SnPbHgO2Cl2 (No. 8) by DFT (PBEsol) (remark: doubtful: the cell and its end members may not have kept one structure) -> alloy formation enthalpy from the C2/m parent compounds Pb2HgO2Cl2 and Sn2HgO2Cl2 -4.111 meV per atom